the production of NH2⁻ plus Sc(NH2) by dissociative attachment of a free electron to vapor-phase Sc(NH2)2 was studied in ωB97M-V//ωB97X-D3(BJ) (remark: not checked against measurements), where its thermochemical threshold energy at 0 K equals 3.12 eV.

the gas-phase dissociative electron attachment e⁻ + Ge(NCO)4 → Ge(NCO)3⁻ + NCO was studied in PBE0-D3(BJ)//ωB97X-D3(BJ) (remark: not checked against measurements), where its thermochemical threshold energy at 0 K equals 0.17 eV.

the gas-phase DEA channel Nb(SH) + e⁻ → Nb⁻ + SH was studied in CCSD(T)//ωB97X-D3(BJ) (remark: not checked against measurements; an atom's spin-orbit lowering may be too small), where its thermochemical threshold energy at 0 K equals 2.72 eV.

Within ωB97M-V//ωB97X-D3(BJ), F⁻ production by DEA to gas-phase SF3 with SF2 as the neutral fragment (remark: not checked against measurements) is found to have a thermochemical threshold energy at 0 K of -0.88 eV.

the gas-phase dissociative ionization e⁻ + MgH(OH) → MgH⁺ + OH + 2 e⁻ was studied in r2SCAN-D4//ωB97X-D3(BJ) (remark: not checked against measurements), where its thermochemical threshold energy at 0 K equals 11.64 eV.

Within PBE0-D3(BJ)//ωB97X-D3(BJ), the gas-phase dissociative electron attachment e⁻ + TeH(NEtMe) → Te(NEtMe) + H⁻ (remark: not checked against measurements) is found to have a thermochemical threshold energy at 0 K of 1.83 eV.

Within B2GP-PLYP-D3(BJ)//ωB97X-D3(BJ), the reaction ZrH2F(g) + e⁻ → ZrH2⁺(g) + F⁻(g) + e⁻ (remark: not checked against measurements) is found to have a thermochemical threshold energy at 0 K of 10.55 eV.

Within PBE0-D3(BJ)//ωB97X-D3(BJ), the gas-phase dissociative ionization e⁻ + TaCl5(PMe3) → TaCl4(PMe3) + Cl⁺ + 2 e⁻ (remark: not checked against measurements) is found to have a thermochemical threshold energy at 0 K of 16.67 eV.